Simulation summary

At the r²SCAN+rVV10 level, PbGaF7 (P21) shows a shear modulus of elasticity of 48 GPa and an elastic modulus of 117 GPa. At the r2SCAN level, ScZr2N2Te (P63/mmc) shows a magnetic moment of 0.0 Bohr magnetons per atom. According to r²SCANh, Ca7PtGa16Se16S16 (No. 3) has a calculated density of 4.20 g/cc and a decomposition energy (negative if stable) of 46 meV per atom. According to the study of a defect (r²SCAN, against HSE06's band edges, with one trapped carrier's self-interaction removed), Li on Zn's site in Cs8Zn11GeS16 (P1) has a dopant formation energy at mid-gap of -0.23 eV. According to HSE06, Pb2TeO6 (P312) has a theoretical direct band gap of 2.69 eV and a theoretical band gap including spin-orbit coupling of 2.15 eV. At the r2SCAN level, the (10-1) surface of Ti2GaGeC (No. 11) shows a specific surface energy of 1.4 J m⁻². At the r2SCAN level, Nd6Cu16Al7 (Fm-3m) (remark: 4f moments left out; the magnetic order is undecided) shows a magnetic moment of 0.0 Bohr magnetons per atom. At the HSE06 level, BaNi4O8 (R-3m) shows a formation energy per atom of -1.3 eV/atom. According to r2SCAN, the (010) surface of TaMo5HTe8 (No. 2) has a work function of 5.0 eV. At the r2SCAN level, AgAsS (Pnma) shows a formation energy per atom of -0.1 eV/atom. At the G₀W₀@r²SCAN level, Cs6Tl2YTe4F23 (No. 10) shows a bandgap calculated with G0W0 of 5.20 eV. At the r²SCAN+rVV10 level, PdInTe2 (No. 164) shows a mean atomic volume of 30 Å³ per atom.